Cu2BiInSe4 (space group #121) was studied in PBE0, where its onset of strong absorption (10 per μm) equals 2.423 eV, its reflectance at 589 nm equals 30.66 %, its refractive index at 589 nm equals 3.481, its extinction coefficient at 589 nm equals 0.016, its refractive index at 193 nm equals 2.347 and its extinction coefficient at 193 nm equals 2.100.
K4TaNb3N8 (space group P-4) was studied in HSE, where its onset of strong absorption (10 per μm) equals 3.438 eV, its reflectance at 589 nm equals 18.65 %, its refractive index at 589 nm equals 2.520, its extinction coefficient at 589 nm equals 0.000, its refractive index at 193 nm equals 2.097 and its extinction coefficient at 193 nm equals 0.860.
Within HSE, wolframite nickel(II) tungstate (biaxial ε∥ = +2%, (010) plane) is found to have an onset of strong absorption (10 per μm) of 4.445 eV, a reflectance at 589 nm of 16.27 %, a refractive index at 589 nm of 2.352, an extinction coefficient at 589 nm of 0.000, a refractive index at 193 nm of 2.336 and an extinction coefficient at 193 nm of 1.405.
Within rev-vdW-DF2, lead metasilicate (space group #59) (keeping the PbCO3 lattice) is found to have an onset of strong absorption (10 per μm) of 3.750 eV, a reflectance at 589 nm of 17.37 %, a refractive index at 589 nm of 2.429, an extinction coefficient at 589 nm of 0.000, a refractive index at 193 nm of 2.356 and an extinction coefficient at 193 nm of 1.349. Experiment gives unstrained PbSiO3 (monoclinic) a refractive index of 1.961 (at 589 nm, anisotropic crystal).
CuAu-ordered copper indium sulfide (biaxial ε∥ = +1.6%, (001) plane) was studied in PBE0, where its onset of strong absorption (10 per μm) equals 2.442 eV, its reflectance at 589 nm equals 22.43 %, its refractive index at 589 nm equals 2.746, its extinction coefficient at 589 nm equals 0.355, its refractive index at 193 nm equals 2.405 and its extinction coefficient at 193 nm equals 1.525. When unstrained CuInS2 (chalcopyrite, I-42d) is measured, the refractive index is 2.6.
Within GGA-PBEsol, wolframite indium tantalate (space group #13) (biaxial ε∥ = -1%, (010) plane) is found to have an onset of strong absorption (10 per μm) of 4.147 eV, a reflectance at 589 nm of 16.36 %, a refractive index at 589 nm of 2.359, an extinction coefficient at 589 nm of 0.000, a refractive index at 193 nm of 1.976 and an extinction coefficient at 193 nm of 1.563.
Within DSH, selenium (space group #63) is found to have an onset of strong absorption (10 per μm) of 2.188 eV, a reflectance at 589 nm of 35.15 %, a refractive index at 589 nm of 3.884, an extinction coefficient at 589 nm of 0.325, a refractive index at 193 nm of 1.624 and an extinction coefficient at 193 nm of 0.873. In the lab, Se (amorphous, glassy) shows a refractive index of 2.574 (at 822 nm).
beta-tin(II) sulfide (space group #63) (+1.6% [010] uniaxial strain) was studied in DFT-LDA, where its onset of strong absorption (10 per μm) equals 1.307 eV, its reflectance at 589 nm equals 55.38 %, its refractive index at 589 nm equals 5.316, its extinction coefficient at 589 nm equals 2.786, its refractive index at 193 nm equals 1.048 and its extinction coefficient at 193 nm equals 2.037. In the lab, unstrained SnS (orthorhombic) shows a refractive index of 3.6 (single crystal, infrared, extrapolated to zero wavelength, excluding lattice and free-carrier parts, infrared reflection).
reidite (ZrSiO4) (space group I41/a) was studied in MS-PBEl, where its onset of strong absorption (10 per μm) equals 4.776 eV, its reflectance at 589 nm equals 12.73 %, its refractive index at 589 nm equals 2.109, its extinction coefficient at 589 nm equals 0.000, its refractive index at 193 nm equals 2.589 and its extinction coefficient at 193 nm equals 0.605. Experimentally, ZrSiO4 (zircon) has a refractive index of 1.923 (at 589 nm, 293 K, birefringent crystal).
Within DFT-LDA, xenon (space group #229) is found to have an onset of strong absorption (10 per μm) of 6.729 eV, a reflectance at 589 nm of 7.491 %, a refractive index at 589 nm of 1.754, an extinction coefficient at 589 nm of 0.000, a refractive index at 193 nm of 2.257 and an extinction coefficient at 193 nm of 0.119. In experiments on Xe (solid, Fm-3m), the refractive index is 1.443 (at 546.1 nm, solid at the triple point).
GeS (space group Amm2) (on the lattice of SnS) was studied in r2SCAN+rVV10, where its onset of strong absorption (10 per μm) equals 1.631 eV, its reflectance at 589 nm equals 34.81 %, its refractive index at 589 nm equals 3.669, its extinction coefficient at 589 nm equals 0.845, its refractive index at 193 nm equals 1.335 and its extinction coefficient at 193 nm equals 2.099. Experimentally, unstrained GeS (Pnma) has a refractive index of 3.267 (at 589 nm).
Within evGW@r2SCAN, SbGaCl6 (space group #5) is found to have an onset of strong absorption (10 per μm) of 5.666 eV, a reflectance at 589 nm of 10.02 %, a refractive index at 589 nm of 1.926, an extinction coefficient at 589 nm of 0.000, a refractive index at 193 nm of 2.913 and an extinction coefficient at 193 nm of 0.327.
Li4CdN2 (space group #12) (biaxial ε∥ = -2.4%, (0001) plane) was studied in PBE0-1/3, where its onset of strong absorption (10 per μm) equals 4.037 eV, its reflectance at 589 nm equals 16.51 %, its refractive index at 589 nm equals 2.369, its refractive index at 193 nm equals 1.525 and its extinction coefficient at 193 nm equals 1.532.
AgVO3 (space group R-3) was studied in HSE, where its onset of strong absorption (10 per μm) equals 3.358 eV, its reflectance at 589 nm equals 18.39 %, its refractive index at 589 nm equals 2.502, its extinction coefficient at 589 nm equals 0.000, its refractive index at 193 nm equals 2.096 and its extinction coefficient at 193 nm equals 1.312.
zircon-type scandium vanadate (space group #141) (-3.6% [001] uniaxial strain) was studied in GGA-PBEsol, where its onset of strong absorption (10 per μm) equals 3.626 eV, its reflectance at 589 nm equals 19.16 %, its refractive index at 589 nm equals 2.557, its extinction coefficient at 589 nm equals 0.000, its refractive index at 193 nm equals 2.576 and its extinction coefficient at 193 nm equals 1.701.
Within HSE, ordered Zn0.75Hg0.25S0.25Se0.75 (space group #6) is found to have an onset of strong absorption (10 per μm) of 3.247 eV, a reflectance at 589 nm of 21.18 %, a refractive index at 589 nm of 2.692, an extinction coefficient at 589 nm of 0.179, a refractive index at 193 nm of 2.501 and an extinction coefficient at 193 nm of 1.561.